DFT results

compound; symmetry; method; remark; result
Sr2Ir2Ga2B; C2/m; r2SCAN; -; ρ × λ (worst axis) 38.1 ×10⁻¹⁶ Ω m²
MgIn₂; P2/m; r2SCAN; -; "unscreened plasma frequency 8.37 eV; vF,rms 12.9 ×10⁵ m/s; ρλ 9.55 ×10⁻¹⁶ Ω m²; minimum plasma frequency 8.17 eV; largest principal value of ωp 8.48 eV; resistivity × MFP along the best axis 9.31 ×10⁻¹⁶ Ω m²"
SrCoRuSi2; I-4m2; r2SCAN; -; "Bader partial charge averaged over Sr sites 1.38 e; Bader partial charge averaged over Co sites -0.40 e; Bader partial charge averaged over Ru sites -1.31 e; Bader partial charge averaged over Si sites 0.16 e"
Mg₄TaNb₃N₈; R-3m; r2SCAN; metallic, and in good metals electrons carry most of the heat; "B/G 1.45; longitudinal wave speed cL 8.11 km/s; transverse wave speed cT 4.86 km/s; Debye velocity 5.38 km/s; characteristic Debye temperature Θ 733 K; minimum lattice thermal conductivity 2.1 W m⁻¹ K⁻¹"
Cs3PbMn2Br9; P-3m1; r²SCAN+U+rVV10 shifted to the HSE06 gap; -; "lowest photon energy with direct absorption coefficient α_dir ≥ 1 μm⁻¹ 4.02 eV; calculated blueshift of the absorption onset from the bandgap 0.44 eV; lowest photon energy with direct absorption coefficient α_dir ≥ 10 μm⁻¹ 4.13 eV; linear absorption coefficient (direct transitions, 589 nm) 0.00 per μm; photovoltaic efficiency limit of a 0.5 μm film from direct optical transitions 0.0 %"
ScCu₂Ga₃; Immm; r2SCAN; -; "Im ε_inter at ħω = 3 eV 16; Im ε_inter at ħω = 5 eV 8.3"
scandium; P6₃/mmc; r2SCAN; -; "reflectance at a wavelength of 450 nm 50 %; reflectance at a wavelength of 550 nm 48 %; reflectance at a wavelength of 633 nm 52 %; reflectance at a wavelength of 650 nm 52 %"
Sr₂PdGa₇; P-4m2; r2SCAN; -; bulk modulus K 63 GPa
CdZnSn₂Sb₄; I-4; r²SCAN+rVV10; -; "electric field gradient Vzz at Cd -0.54 ×10²¹ V/m²; asymmetry parameter of the electric field gradient at Cd 0.00; electric field gradient Vzz at Zn 0.186 ×10²¹ V/m²; asymmetry parameter of the electric field gradient at Zn 0.00; abs(CQ) for Zn 0.549 MHz; highest NQR transition frequency for Zn 0.165 MHz"
ScNi₆Sn₆; P6/mmm; r2SCAN; -; E_form -0.2 eV/atom
SrPdAg4; P-6m2; r2SCAN; -; E_form -0.3 eV/atom
PtAlSi; F-43m; r2SCAN; -; "wavelength of the reflectance dip 500 nm; reflectivity at the dip wavelength 14 %"
Na₂YCdF₈; Pmmm; r2SCAN; -; "NN Cd–F separation 2.27 Å; NN Y–F separation 2.27 Å; NN Na–F separation 2.36 Å"
rubidium phosphide; P6₃/mmc; r²SCAN+rVV10; -; "ab-plane hole mass 2.3 m_0; hole mass parallel to the c-axis 3.4 m_0"
Y2HfRh3; P-3m1; r2SCAN; -; "wavelength of the reflectance dip 410 nm; reflectivity at the dip wavelength 34 %"
Mg₃PtGa₃; C2/m; r2SCAN; -; "NN Pt–Ga separation 2.54 Å; minimum Ga–Ga interatomic distance 2.58 Å; NN Mg–Ga separation 2.70 Å; NN Mg–Pt separation 2.76 Å"
Ag₃Mn₃VSe₈; R-3m; HSE06; -; calculated band gap 0.0 eV
Zn6InGa12; R-3m; r2SCAN; -; "Bader partial charge averaged over Zn sites 0.04 e; Bader partial charge averaged over In sites 0.17 e; Bader partial charge averaged over Ga sites -0.04 e"
CeY₃N₄; P2/c; r2SCAN; -; average volume per atom 15 Å³/atom
MnFe; Cm; r2SCAN; -; "unscreened plasma frequency 2.60 eV; vF,rms 2.23 ×10⁵ m/s; ρλ 17.5 ×10⁻¹⁶ Ω m²; minimum plasma frequency 1.00 eV; largest principal value of ωp 3.28 eV; resistivity × MFP along the best axis 11.2 ×10⁻¹⁶ Ω m²"
Sn4SbAs2; I-42m; r²SCAN+rVV10; metallic, and in good metals electrons carry most of the heat; "B/G 5.61; longitudinal wave speed cL 2.85 km/s; transverse wave speed cT 1.08 km/s; Debye velocity 1.23 km/s; characteristic Debye temperature Θ 118 K; minimum lattice thermal conductivity 0.29 W m⁻¹ K⁻¹"
Ca2Cu3Zn2; C2/m; r2SCAN; -; "elastic constant C11 85.7 GPa; elastic constant C12 32.2 GPa; elastic constant C13 26.2 GPa; elastic constant C22 105 GPa; elastic constant C23 64.1 GPa; elastic constant C33 110 GPa"
MgFeGaO4; Imma; r²SCAN+U; -; "Bader partial charge averaged over Mg sites 1.75 e; Bader partial charge averaged over Fe sites 1.93 e; Bader partial charge averaged over Ga sites 1.99 e; Bader partial charge averaged over O sites -1.42 e"
Rb₂BaMgCl₆; P2₁/c; r²SCAN+rVV10; -; "electric field gradient Vzz at Rb -2.08 ×10²¹ V/m²; asymmetry parameter of the electric field gradient at Rb 0.19; abs(CQ) for Rb 6.71 MHz; highest NQR transition frequency for Rb 3.38 MHz; electric field gradient Vzz at Ba 0.88 ×10²¹ V/m²; asymmetry parameter of the electric field gradient at Ba 0.17"
BaMnF₅; P2₁2₁2₁; r²SCAN+U; -; "linear pressure coefficient of Eg -3.5 meV/GPa; calculated volume deformation potential of the band gap aV 0.15 eV; calculated logarithmic volume derivative of the minimum direct bandgap -0.05 eV; slope of ln(magnetic moment) vs. ln(volume) 0.02; bulk modulus 44.1 GPa"
CePtSn; Pnma; r2SCAN; -; "per-atom electron population of the occupied Ce(5d) states 2.1; occupied Ce 5d band center relative to the Fermi level -2.52 eV; per-atom electron population of the occupied Ce(4f) states 1.2; occupied Ce 4f band center relative to the Fermi level -0.31 eV; per-atom electron population of the occupied Pt(5d) states 8.9; occupied Pt 5d band center relative to the Fermi level -3.38 eV"
Zn₂Sn; Cmcm; r2SCAN; -; "unscreened Drude plasma energy 8.50 eV; unscreened plasma energy (minimum over polarisation directions) 7.88 eV; lowest plasmon frequency 13.04 eV; −Re(ε)/Im(ε) at a wavelength of 633 nm 1.2; opaque-surface solar absorptance α_sol 17 %; T_lum (film thickness 10 nm) 10 %"
AgHg2GaF8; C2/m; r2SCAN; -; "distance to the convex hull 44 meV per atom; cohesive energy 3.08 eV/atom; theoretical density 6.86 g cm⁻³; ΔHf (incl. SOC) -1.927 eV/atom"
Rb2LiErCl6; Fm-3m; r²SCAN+rVV10; 4f levels left out; calculated minimum direct energy gap 5.68 eV
CaLaZnSi3; Fmmm; r2SCAN; -; "Re(ε) at 633 nm 3.5; optical dielectric constant (imaginary part, 633 nm) 9.2"
Tl3Sr2UTe6; C2/m; r²SCAN+rVV10; -; "hole effective mass at 2° from the a axis 1.2 m_0; effective hole mass parallel to b 1.4 m_0; mh at 2° to the (001) plane normal 5.4 m_0"
Sc3Pd4Cu; R-3m; r2SCAN; -; "unscreened plasma frequency 5.22 eV; vF,rms 5.37 ×10⁵ m/s; ρλ 10.5 ×10⁻¹⁶ Ω m²; minimum plasma frequency 5.12 eV; largest principal value of ωp 5.41 eV; resistivity × MFP along the best axis 9.88 ×10⁻¹⁶ Ω m²"